Sc2S3 (C2/m, No. 12), uniaxial strain ∥ [010]: -0.75% by WC → mean atomic volume 21 A^3/atom
MgHg5S2Te4 (P3m1) by MACE-MPA-0 (machine-learned potential) → mean atomic volume 33 A^3/atom